Simulation summary

Calculations on an adlayer of CuCp on Al/Cu-terminated θ-CuAl2(101) (slab area 1.41 × 10⁻¹⁴ cm² per cell) with RPBE//rev-vdW-DF2 (remark: not checked against measurements) yield a mean formation energy per adsorbate (0.7 per nm², against Cu(s), CH4(g) and H2(g)) of 6.44 eV, a mean formation energy per adsorbate (1.4 per nm², against Cu(s), CH4(g) and H2(g)) of 6.55 eV, a mean formation energy per adsorbate (3.6 per nm², against Cu(s), CH4(g) and H2(g)) of 6.95 eV and a mean formation energy per adsorbate (4.3 per nm², against Cu(s), CH4(g) and H2(g)) of 7.17 eV.
With r2SCAN+rVV10//rev-vdW-DF2, we obtain for an adlayer of atomic Si on Ir(100) (1.19 nm² cell) (remark: lies above a mixture of thinner and denser layers in rev-vdW-DF2) a mean formation energy per adsorbate (8.4 per nm², against SiH4(g) and H2(g)) of -2.03 eV.
With optB88-vdW//rev-vdW-DF2, we obtain for an adlayer of atomic Ni on Al-terminated NiAl(100) (1.0 nm² cell) (remark: not checked against measurements; the program warned about an electronic state) a mean formation energy per adsorbate (4.0 per nm², against Ni(s)) of -0.43 eV, a mean formation energy per adsorbate (6.0 per nm², against Ni(s)) of -0.40 eV, a mean formation energy per adsorbate (8.0 per nm², against Ni(s)) of -0.35 eV and a mean formation energy per adsorbate (20.1 per nm², against Ni(s)) of -0.06 eV.
Calculations on Rh(C5H5) fragments adsorbed on Rh(100) (slab area 1.82 × 10⁻¹⁴ cm² per cell) with optB88-vdW//rev-vdW-DF2 (remark: not checked against measurements) yield a mean formation energy per adsorbate (0.6 per nm², against Rh(s), CH4(g) and H2(g)) of 4.45 eV, a mean formation energy per adsorbate (1.1 per nm², against Rh(s), CH4(g) and H2(g)) of 4.38 eV, a mean formation energy per adsorbate (1.7 per nm², against Rh(s), CH4(g) and H2(g)) of 4.45 eV, a mean formation energy per adsorbate (2.8 per nm², against Rh(s), CH4(g) and H2(g)) of 4.43 eV, a mean formation energy per adsorbate (3.3 per nm², against Rh(s), CH4(g) and H2(g)) of 4.53 eV and a mean formation energy per adsorbate (3.9 per nm², against Rh(s), CH4(g) and H2(g)) of 4.66 eV.